Ti2Sn [#139] by DFT-r2SCAN => DOS within ~0.4 eV of E_F 0.931 states/eV per atom
In8N7As [#6], neutral In vacancy (site 5 of 8), supercell of 32 atoms by DFT-HSE06 (remark: doubtful: the cell, or its vacuum, may be too small for this result) => DOS within ~0.4 eV of E_F 0.087 states/eV per atom
Sc3AlN2 [P63/mmc], C substituting for N, 1 in 16 by DFT-HSE06 => DOS within ~0.4 eV of E_F 0.260 states/eV per atom
MgFeIr2 [Fm-3m], neutral Ir-on-Mg antisite, 32-atom cell by DFT-PBEsol => DOS within ~0.4 eV of E_F 0.639 states/eV per atom, spin polarization ratio near the Fermi energy 29.41 %, total magnetization of the cell 33.63 Bohr magnetons, largest atomic spin magnetic moment 3.214 Bohr magnetons
LaIr2Al3 [P6/mmm] by DFT-PBEsol => DOS within ~0.4 eV of E_F 0.575 states/eV per atom
Ba2AuCuAs2 [#187], Cd-for-Cu substitution, 1 out of 4 by HISS => DOS within ~0.4 eV of E_F 0.258 states/eV per atom
Ba2Pt3CuGe4 [#21] by DFT-HSE06 => DOS within ~0.4 eV of E_F 0.395 states/eV per atom
HfTa2NbC4 [#160], W-for-Hf substitution, 1 out of 4 by r2SCAN-L => DOS within ~0.4 eV of E_F 0.317 states/eV per atom
NbMoRuC [#187], vanadium-for-Nb substitution, 1 out of 8 by DFT-r2SCAN => DOS within ~0.4 eV of E_F 0.598 states/eV per atom
Rh7Pt [#225], Co-for-Pt substitution, 1 out of 4 by DFT-PBEsol => DOS within ~0.4 eV of E_F 1.380 states/eV per atom, spin polarization ratio near the Fermi energy 1.42 %, largest atomic spin magnetic moment 1.584 Bohr magnetons
Si4C3Ge [Pm] by DFT-PBEsol => DOS within ~0.4 eV of E_F 0.133 states/eV per atom
Ti5V3O16 [#1] by DFT-PBEsol => DOS within ~0.4 eV of E_F 0.283 states/eV per atom, spin polarization ratio near the Fermi energy 77.54 %, largest atomic spin magnetic moment 0.914 Bohr magnetons, ΔE_mix vs. Pbca TiO2 and Pbca VO2 17.09 meV per atom
AgNi5Se8 [#119], neutral Se on the Ni site (4-fold site), supercell of 28 atoms by DFT-r2SCAN => DOS within ~0.4 eV of E_F 0.558 states/eV per atom
RuCu3Al8 [#221], neutral Al vacancy, supercell of 24 atoms by DFT-HSE06 => DOS within ~0.4 eV of E_F 0.350 states/eV per atom
Ba2SrCa [#99], neutral Ba on the Sr site, supercell of 32 atoms by DFT-r2SCAN => DOS within ~0.4 eV of E_F 1.337 states/eV per atom
Ag5Al3 [#107] by HISS => DOS within ~0.4 eV of E_F 0.197 states/eV per atom